bare Co(0001) surface, C atom (bonded to H, 2 C and Pt, and to Co of the surface; one of 2 alike) of intact adsorbed Pt(MeCp)Me3, at a coverage of 1.19/nm²
functional: r2SCAN on r2SCAN+rVV10 geometries
remark: at best metastable, as a reacted form is lower
ground-state q_Bader(C): -0.23 e
Bader charge on core-ionised C, counting the hole's positive charge: -1.24 e
ΔN_Bader of the adsorbate (core-hole state minus ground state, overestimates charge transfer): 0.70
peak-to-peak variation of the initial-state carbon 1s shift among like atoms: 0.10 eV

β-Si₃N₄(0001) (NH₂: 6.0 nm⁻², NH: 6.0 nm⁻²), band of the symmetric N-H stretch of hydrogen-bonded NH2 bonded to Si (one mode per cell) at the reacting site after the step N-H* + Si(nPr)(OMe)3 → N-Si(nPr)(OMe)2* + MeOH, 1.5 nm² surface cell
functional: rev-vdW-DF2
remark: not checked against measurements; the product may have lower forms
infrared intensity per cell for polarization perpendicular to the surface: 17 km/mol

4H-SiC (P63mc), interstitial Pt, 4H polytype, charge -1, spin 1/2, about C1 symmetry, nucleus: Si with 4 C at 1.79 to 1.90 Å, 2.75 Å from the atom with the most spin
functional: PBEsol on HSE06 geometries
Voronoi atomic spin population ρ: 0.041 electrons

alpha-Al₂O₃ (No. 167), pair made of zinc on the aluminum site and silicon on the aluminum site, charge -1, spin 1/2, about C1 symmetry, nucleus: O with 3 Al at 1.79 to 1.91 Å, 2.36 Å from the atom with the most spin
functional: DD-PBE0 on HSE06 geometries
remark: this charge is never the stable one
Fermi contact hyperfine coupling a_iso of ¹⁷O: -113 MHz
anisotropic ¹⁷O hyperfine coupling constant b (A∥ = a + 2b): -13.8 MHz
electric quadrupole interaction constant eQV_zz/h of O-17: 2.65 MHz
Voronoi atomic spin population ρ: 0.100 electrons

rhombohedral perovskite LaAlO₃, pair made of an oxygen-site vacancy and fluorine on the oxygen site, ground-state configuration along the migration path
functional: DFT (r2SCAN)
remark: rough, as the host's stress is far from linear; the pair may not be bound; a rival form or path lies close; not checked against measurements
lowest principal elastic dipole moment at charge +3 and EF = Ev (positive sign: defect expands the lattice): 0.1 eV
intermediate principal double-force moment of the defect (elastic dipole, positive = expansive), charge +3, Fermi level at the top of the valence band: 1.5 eV
largest principal value of the elastic dipole tensor in charge state +3 with the Fermi level at the VBM (positive for lattice expansion): 4.8 eV

bare monoclinic ZrO2(001), ordered monolayer of the amine C4H11N (R-NH2 → RNH2*, R = butyl), 2.48 molecules per nm², 2 per cell
functional: BEEF-vdW on rev-vdW-DF2 geometries
remark: this kind of calculation missed its lab check; such changes were mostly too negative; the surface may rebuild to a lower form; includes a rearrangement of the surface
work function shift relative to the uncoated surface, from the vacuum potential step in the absence of band bending: -1.49 eV

monoclinic HfO₂, pair made of zirconium on the hafnium site and lanthanum on the hafnium site, charge 0, spin 1/2, about C1 symmetry, nucleus: Hf with 7 O at 2.02 to 2.46 Å, 2.04 Å from the atom with the most spin
functional: hybrid DFT (HSE06)
Voronoi atomic spin population ρ: -0.014 electrons
s-orbital spin population in the atom's PAW sphere: -0.001 electrons
site-projected net spin of p character (PAW sphere): -0.001 electrons
atomic d spin population ρd (PAW sphere): -0.014 electrons

hexagonal La₂O₃, vanadium on the lanthanum site, net spin moment: 3 μB for charge -1, 4 μB for charge -2, metastable defect configuration for charge -1
functional: hybrid DFT (HSE06)
remark: it has rearranged away from the named sites; the host also self-traps holes; such values missed their lab check
luminescence band width at 0 K for capture of a hole by the defect with charge -2: 0.50 eV

gaseous TaCl4(hfac), name: tetrachloro(hexafluoroacetylacetonato)tantalum
functional: ωB97M-V without VV10//ωB97X-D3(BJ)
remark: not checked against measurements
static electronic polarizability (αxx + αyy + αzz)/3: 26.0 Å3

hcp Ru Σ7 (0001) twist grain boundary containing Zr, 1.33 nm² per solute atom
functional: DFT-PBEsol
remark: only its sign in r2SCAN was checked against measurements
change in Griffith work of interfacial separation per solute atom (Rice-Wang, negative if embrittling), solute at the energetically preferred site on either fracture surface: -0.91 eV

initially bare Au(100), after adsorbing 3.0 H per nm², 1.34 nm² cell
functional: r2SCAN+rVV10
remark: this method missed its lab check on level shifts
E_vac − EF: 5.15 eV
ΔΦ relative to the unmodified surface: 0.02 eV

interstitial fluorine at the commensurate interface between Ti(0001) and silicon-terminated CoSi₂(111), Γ = 1/0.86 atoms/nm², 7:12 interface supercell, twisted by 10.9°, Ti lattice strained -2.2% and -2.2%
functional: DFT (r2SCAN)
remark: not checked against measurements; an idealized interface, with no sites tried inside the Ti; the partner has distorted; the fracture surfaces are metastable; the host has moments that may be an artifact; the interface was relaxed in a higher electronic state; the conductor would break within itself first
free-surface segregation energy from its most stable form, which pushes one Co off its site into an interstice, in bulk CoSi2 (negative if bound) (solute on the CoSi2 fracture surface): -3.16 eV

Ti_Ni in NiAl(100) (Al-terminated, site depth 1.4 Å)
functional: BEEF-vdW on rescaled rev-vdW-DF2 geometries
remark: the same calculation in rev-vdW-DF2 missed its lab check on pure metals; metastable, as a structure with a displaced host atom lies lower
energy of the impurity at this site relative to the same kind of site 4.3 Å deep (negative means more stable here): -0.67 eV

bare AlN (101̄0) substrate, C atom (in C2H6N; bonded to 3 H and N; C-N 1.42 Å) of the adsorbed product of the step Ti(NMe2)4 → Ti(NMe2)3* + NMe2*, at a coverage of 1.08/nm²
functional: HSE06 ΔSCF on r2SCAN+rVV10 geometries
remark: its lab check passed, but had no case like this; the product may have lower forms
C 1s binding energy (referenced to the vacuum level of the adsorbate-free surface, calibrated to one measured line): 290.60 eV

one oxygen atom introduced into the amorphous TaC structure, averaged over structural models, excluding tunneling
functional: RPBE + harmonic transition-state theory on rescaled r2SCAN geometries and vibrations
remark: not checked against measurements; the glass itself settled at a site, which makes this unsure; a most stable site has a host atom moved to another place, and a lower one may have been missed; a site's energy may be too low, if the glass itself settled; for H in metallic glasses such barriers are mostly above the measured ones; a learned potential made the glass; may be off by several orders of magnitude
lg(D/(m²·s⁻¹)) at 25 °C: -62.7
lg(D/(m²·s⁻¹)) at 100 °C: -51.4
lg(D/(m²·s⁻¹)) at 400 °C: -31.5

amorphous In-Ga-Zn-O (In:Ga:Zn = 1:1:4), O atom (bonded to 1 In, 1 Ga and 1 Zn; 3.34 Å from the defect) at an O vacancy with one H 3.0 Å away (charge -1; as H on metal; the missing O was bonded to 1 In and 2 Zn; the metals nearest to the vacant site are In at 1.5 Å, Zn at 1.7 Å, Zn at 2.6 Å, Ga at 3.1 Å and Zn at 3.1 Å)
functional: DFT (r2SCAN)
remark: not checked against measurements; a learned potential made the glass; metals trap two of the electrons, and in HSE06 such forms are almost never as stable as charge +1; without the cell's charged background, about 0.2 eV higher per unit of positive charge; with the core hole its sign may differ
initial-state O 1s binding energy relative to the average for oxygen in the defect-free film: 0.12 eV
defect-induced initial-state shift in the O 1s binding energy of the same atom: 0.01 eV

amorphous gallium-zinc oxide (1:5 Ga:Zn), O atom (bonded to 1 Ga and 3 Zn; 3.66 Å from the defect) at interstitial H (charge -1; as a hydroxyl; nearest metals Zn at 2.5 Å, Zn at 2.5 Å, Zn at 2.8 Å, Zn at 2.9 Å and Ga at 3.0 Å)
functional: LAK on r2SCAN geometries
remark: such values missed their lab check; a learned potential made the glass; metals trap two of the electrons, and in HSE06 such forms are almost never as stable as charge +1; includes a lasting rearrangement of the glass
¹⁷O QCC (C_Q): 1.92 MHz

interstitial O near the interface of amorphous HfO2 on amorphous SiO2, 1.0 Å into the amorphous HfO2 from interface 2, bonded to 2 Hf + 1 O at charge +2, bonded to 2 Hf + 1 Si at charge -2
functional: HISS
remark: one site in one model; shallow levels aren't counted; the defect moves or rebonds away from this site
equilibrium trap charge state with EF at Ev of a-HfO₂: 2 e
stable charge state at the CBM of amorphous HfO₂: -2 e

zinc-blende AlAs, arsenic-site vacancy, net spin moment: 0 μB for charge +3, 1 μB for charge +2
functional: DFT (r2SCAN)
remark: one charge is never the lowest (negative U)
mass-weighted lattice relaxation ΔQ between the +3 and +2 charge states: 3.54 amu^½ Å
largest single-atom relaxation between charge states +3 and +2: 0.32 Å

α-cristobalite SiO₂(101) surface with 4.9 single silanol groups per nm², band of the bend of OH bonded to Si (mixed with the Si-O stretch of OH bonded to Si; the 4th highest in wavenumber of 4 such; one mode per cell) at the reacting site after the step O-Ru(C5H5)* + HCOOH → O-Ru(O2CH)* + CpH (earlier: RuCp2 binds at O-H and loses Cp as CpH), 1.6 nm² surface cell
functional: DFT-PBEsol
remark: not checked against measurements; the product may have lower forms
infrared intensity per cell for polarization perpendicular to the surface: 41 km/mol

diamond-cubic Ge (No. 227), sulfur–vacancy pair, net spin moment: 0 μB for charge 0, 1 μB for charge -1
functional: hybrid DFT (HSE06)
remark: the spin is unsure; other motions may carry the capture; depends on the cell's size; such barriers missed their lab check, and real ones can be far lower
non-radiative hole-capture barrier by Marcus theory, starting from charge state -1: 0.12 eV

InAlP₂ (indium aluminum phosphide) (No. 115), iridium on the aluminum site
functional: hybrid DFT (HSE06)
remark: spin-orbit coupling matters here, and is left out; less sure for a partly filled d or f shell; a charge may not be stable; a lower state may be missing
(+2/+1) thermodynamic transition level above the valence band edge: 0.16 eV
(+2/+1) thermodynamic transition level below the conduction band edge: 2.10 eV

B1 MgO, pair made of gallium on the magnesium site and boron on the magnesium site, charge +1, spin 1/2, about Cs symmetry, nucleus: B with 3 O at 1.53 Å and 3 Mg at 2.53 Å, part of the defect and with the most spin
functional: DD-PBE0 on HSE06 geometries
remark: this charge is never the stable one
isotropic component of the boron-11 hyperfine interaction: 659 MHz
¹¹B anisotropic hyperfine constant b (A∥ = a + 2b): 39.0 MHz
e²qQ/h for ¹¹B: -1.56 MHz
Voronoi atomic spin population ρ: 0.672 electrons

Ge segregant at the coincidence interface between Rh(111) and β-Si₃N₄(0001), 1 solute per 1.56 nm², 25:3 surface unit cell match, twist angle 30°, Si₃N₄ strain 2% and 2%
functional: DFT (r2SCAN)
remark: not checked against measurements; an idealized interface, with no sites tried inside the Si3N4
min E_seg vs. substitutional solute in bulk Rh (E_seg < 0: segregation favored): -0.89 eV

tetragonal (P42/nmc) ZrO2 with Sc on 12.5% of the cation sites and Mo on 6.25% of the cation sites, stress-free, one quasi-random Zr26Sc4Mo2O64 cell
functional: DFT (LDA)
remark: not checked against measurements
orientationally averaged ε∞: 5.69

SrTiO₃ with an amorphous structure, reaction Sr-O + NH3 → Sr-NH2 + H-O of one molecule with one Sr-O bond, site-averaged over 3 representative bonds
functional: r2SCAN+rVV10
remark: barely checked against measurements; a learned potential made the glass; probably about 0.2 eV too low, to judge by coupled cluster on molecules; the search is unsure in glasses with a metal; at some sites the attacked bond doesn't fully break
transition-state energy relative to the gas-phase molecule and pristine glass: 1.63 eV

amorphous Ga-Zn oxide (Ga:Zn = 1:2), Zn atom (bonded to 4 O; 3.94 Å from the defect) at an O vacancy (charge 0; the missing O was bonded to 3 Ga and 1 Zn; nearest metals Ga at 1.6 Å, Ga at 1.7 Å, Ga at 2.1 Å, Zn at 2.4 Å and Ga at 3.1 Å)
functional: DFT (r2SCAN)
remark: such values missed their lab check; a learned potential made the glass
⁶⁷Zn quadrupolar coupling constant C_Q: 23.1 MHz
EFG tensor asymmetry: 0.41

amorphous gallium-zinc oxide (1:1 Ga:Zn), pristine structure from quench run 5
functional: r2SCAN ΔSCF
remark: such values missed their lab check; a learned potential made the glass
shift in the mean binding-energy separation (O 1s minus Ga 2p) with respect to crystalline β-Ga₂O₃: -0.13 eV
Δ[EB(O 1s) − EB(Zn 2p)] (mean binding energies, relative to crystalline ZnO): -0.14 eV

the aqueous equilibrium [Ce(H2O)8]³⁺ + SO3²⁻ ⇌ [Ce(SO3)(H2O)7]⁺ + H2O, ligand, in any protonation state: sulfite
functional: PBE0-D3(BJ)/SMD//B3LYP-D4 with no outer waters
remark: the same calculation in ωB97M-V/SMD missed its lab check; the method's mean absolute error on like measurements is 10.0 log units
log10 of the stability constant at 25 °C: 16.7

BH3 adsorbed on Rh(111) precovered with 1.3 hfac per nm², 1.57 nm² cell, hfac: hexafluoroacetylacetonate
functional: rev-vdW-DF2
net charge of the adsorbed species by Bader analysis: -0.02 e
adsorption-induced work function shift Δφ: -0.07 eV
upper end of the adsorbate's harmonic vibrational spectrum: 1911 cm⁻¹

F⁻-induced rupture of the Si–Si bond in the model silicon cluster SiF₃-SiH₃ in water with NH₄⁺ present, 3 more waters included explicitly, 1 mol dm⁻³ etchant with its components already associated, proceeds associatively
functional: DLPNO-CCSD(T)/CBS//B3LYP-D4 plus ωB97M-V/SMD solvation
remark: this method missed its lab check; no saddle was found, so a constrained structure stands in for it
relative Gibbs energy of TS1 (Si-F formation, 25 °C, separated reactants taken as zero): 32.8 kJ mol⁻¹

initially clean Si(100)-p(2×2) with buckled dimers after adsorption of 3.4 I atoms per nm², reaction 1/2 I2(g) → I(surface), 1.18 nm² supercell
functional: (RPA+rSE)@PBEsol//r2SCAN+rVV10
remark: r2SCAN+rVV10 missed its lab check on metals
average ΔE of reaction over the coverage range from zero to the present coverage: -1.96 eV